Simulation summary

Within RPBE//r²SCAN+rVV10, the reaction O-WCl4* + BH3 → O-WHCl3* + BH2Cl (ligand swap with a co-reactant; following O-H* + WCl5 → O-WCl4* + HCl; the grafted W is bonded to one O and one OH of the surface) on α-cristobalite SiO2(101) with 4.9 single silanols per nm² (1.63 nm² cell) (remark: not checked against measurements) is found to have an adsorption energy of the reactant before it reacts (negative values mean binding) of -0.91 eV, an energy of reaction between isolated reactants and isolated products of -0.52 eV, a reaction energy from separated reactants to separated products, best site found of -0.18 eV, a ΔE_rxn from the separated reactants to the adsorbed products, prior to desorption of -0.71 eV and a ΔE_des of the gaseous product of 0.19 eV. The etch step (*Si)(*SiH)2Si• + Cl2(g) → (*Si)(*SiH)2SiCl + Cl(g) (the dangling bond taking Cl from Cl2) on H-covered Si(110) with one adatom bound to each topmost Si (1.25 nm² cell) was studied in HSE06-D3(BJ)//r²SCAN+rVV10 (remark: not checked against measurements; without the halogen atom's spin-orbit coupling), where its ΔE_ads prior to reaction (< 0 when bound) equals -0.26 eV.